Simulation summary

Formula & System & Theory & Remark & Result \\
\hline
amorphous In-Ga-Zn oxide (In:Ga:Zn = 4:2:3) & O atom (neighbours Ga at 1.84 Å (which has 4 O), Ga at 1.84 Å (4 O), Zn at 1.99 Å (4 O)), defect-free, quenched sample 3 & HSE06 ΔSCF on r²SCAN geometries & not checked against measurements; a learned potential made the glass & E$_{B}$(O 1s) − ⟨E$_{B}$(O 1s, defect-free film)⟩ 0.63 eV \\
gaseous AlMePh & name: methyl(phenyl)aluminium & ωB97X-D3(BJ) & - & Al–C distance (center to ligand) 1.967 angstrom; angle subtended at Al by two C atoms 116 degrees \\
CHCCHCC adsorbed on Al/Co-terminated CoAl(110) & - & RPBE//rev-vdW-DF2 & the same calculation in rev-vdW-DF2 missed its lab check & formation energy referenced to gas-phase CH$_{4}$ and H$_{2}$ 7.58 eV \\
amorphous indium gallium zinc oxide with an atomic ratio of In:Ga:Zn = 2:2:1 & O atom (of those within 4 Å) whose 1s level changes most at interstitial H (charge -1) & LAK ΔSCF on r²SCAN geometries & not checked against measurements; a learned potential made the glass; without the cell's charged background, about 0.2 eV higher per unit of positive charge; some sites aren't minima in HSE06; some sites include a lasting rearrangement of the glass; most sites probably have a lower form & O 1s XPS binding-energy shift from the element's average in the defect-free film (mean over the 3 sites 4-fold coordinated by In) -0.72 eV; O 1s XPS binding energy shift from the oxygen average of the defect-free film, mean of the 3 sites coordinated to 1 In and 2 Ga -0.22 eV; avg. ΔBE(O 1s) (4 sites bonded to 1 In + 1 Ga + 1 Zn, vs. mean O BE of the defect-free film) -0.45 eV \\
breakdown of CC(C)O already adsorbed on molybdenum (321) into CCO* and adsorbed C & - & rev-vdW-DF2 & not checked against measurements & energy of reaction with all species adsorbed separately -0.25 eV \\
Zr(N(CH3)2) adsorbed on Si-terminated ZrSi2(021) (axes c < a < b) & - & rev-vdW-DF2 & - & net Bader charge of the adsorbate 0.98 e; work function change upon adsorption at one adsorbate per 0.92 nm² -0.82 eV; highest-frequency harmonic mode of the adsorbate 2965 cm⁻¹ \\
Ru(10$\bar{1}$5): cyclo[C(CH$_{2}$CH$_{3}$)(O)CCHCHCH]* → cyclo[C(CH$_{2}$CH$_{3}$)(O)CCCHCH]* + H* & - & r²SCAN+rVV10//rev-vdW-DF2 & the same calculation in rev-vdW-DF2 missed its lab check & E$_{TS}$ − E$_{IS}$, with the adsorbed reactant as initial state 0.47 eV \\
monoclinic (P21/c) ZrO2 with Al on 6.25% of the cation sites and compensating vacancies on 1.56% of the O sites & clamped to the polar phase's (001) plane at -2% biaxial strain, in its own lowest orientation, one quasi-random Zr30Al2O63 cell & r²SCAN+rVV10 & not checked against measurements & total energy relative to the ferroelectric orthorhombic (Pca2_1) film -17.5 meV per formula unit \\
HCl adsorbed on Ni/Si-terminated NiSi(111) precovered with 3.5 Cl per nm² & 1.16 nm² cell & r²SCAN+rVV10//rev-vdW-DF2 & the same calculation in rev-vdW-DF2 missed its lab check on clean surfaces & E$_{ad}$ (negative = bound) -0.28 eV; change in adsorption energy relative to the clean surface (positive = weaker binding) 0.01 eV \\
the reaction CH3CH(CH3)NCCH2* → CH3CH(CH3)N* + CH2C* on Al/Ni-terminated NiAl(110) & - & RPBE//rev-vdW-DF2 & - & E$_{TS}$ − E$_{IS}$, with the adsorbed reactant as initial state 1.17 eV; E$_{a}$,app (from the gas-phase reactant) 0.78 eV \\
ZrO$_{2}$ with the monoclinic P21/c structure and 12.5% cationic substitution by Ti & clamped to the polar phase's (111) plane at +2% biaxial strain, in its own lowest orientation, one quasi-random Zr28Ti4O64 cell & DFT (LDA) & not checked against measurements & shortest pseudocubic lattice parameter 4.881 angstrom; pseudocubic lattice parameter b$_{pc}$, with a$_{pc}$ ≤ b$_{pc}$ ≤ c$_{pc}$ 5.044 angstrom; long-axis lattice parameter of the pseudocubic cell 5.258 angstrom \\
Pca2₁ HfO$_{2}$ with Gd on 12.5% and Nb on 12.5% of the cation sites & stress-free, one quasi-random Hf24Gd4Nb4O64 cell & r²SCAN+rVV10 & not checked against measurements & mean high-frequency relative permittivity 4.92 \\